## MgZn3O4 (P63mc), (11-20) surface
r2SCAN results
specific surface energy: 1.23 J/m2